Co3 Fe1 Sc2(10-10) surface in P63/mmc, film thickness 4.2 Å
functional: r2SCAN
γ_surf: 1.95 J/m^2

NiAs-type TiSe, Sc at the Ti position (Sc_Ti), 1/18 substitution
functional: r2SCAN+rVV10
near-Fermi-level density of states (DOS, window half-width ≈ 0.4 eV): 0.662 states/eV per atom

In4 Rb1 in I4/mmm, neutral vacancy on the In sublattice (V_In) (5-fold site), In-rich case, periodic cell with 25 atoms
functional: GAM
remark: doubtful: it includes the strain energy of another functional's geometry
ΔE_f: 0.46 eV

Al3 As3 In1 Sb1(11-20) surface in P3m1, film thickness 10.4 Å
functional: GAM
E_vac − E_VBM: 4.84 eV

C1 Fe1 In1 Ni2 in P4/mmm, neutral In on the Fe site (In_Fe), 30-atom supercell, elemental reference states
functional: r2SCAN
remark: not the ground state
ΔE_f: 2.81 eV

trigonal BaSi2 in P-3m1
functional: LDA
near-Fermi-level density of states (DOS, window half-width ≈ 0.4 eV): 0.326 states/eV per atom

LiIrF6 in R-3, Mg substituting for Li, 1 in 4
functional: r2SCAN
remark: doubtful: the run may have ended in a false, metastable or unconverged electronic or spin state
near-Fermi-level density of states (DOS, window half-width ≈ 0.4 eV): 0.336 states/eV per atom
spin polarization P close to the Fermi level: -97.43 %

Fe1 In1 O8 Ta2 in Cm
functional: MACE-MPA-0 (machine-learned potential)
Voigt–Reuss–Hill shear modulus: 49.64 GPa
E_Hill: 134.8 GPa
Γ-point frequency of the computational cell's topmost phonon branch: 879.0 cm-1
mixing energy relative to InTaO4 and FeTaO4 in the C2/m structure: 17.35 meV atom⁻¹
ν (Hill average): 0.358
v_L (polycrystal): 5.870 km s⁻¹

HP2-SiS2 in P21/c, W at the Si position (W_Si) (site 1 of 3), 1/12 substitution
functional: HSE06
energy of substitution: 2.18 eV

As1 Cd1 P1 Sn1 in I212121, Sb at the As position (Sb_As), 1/8 substitution
functional: HSE06
calculated largest spacing between adjacent energy levels near the Fermi level: 0.656 eV
calculated ε(lowest unoccupied) − ε(highest occupied): 0.656 eV

S3 Zr2 in C2/m, neutral vacancy on the S sublattice (V_S) (site 2 of 2), 30 atoms/cell
functional: optB88-vdW
near-Fermi-level density of states (DOS, window half-width ≈ 0.4 eV): 0.410 states/eV per atom

Ga2 In5 P3 Sb4 in Cm, neutral vacancy on the Ga sublattice (V_Ga) (site 2 of 2), 42-atom supercell, elemental reference states
functional: PBEsol
remark: doubtful
ΔE_f: 1.25 eV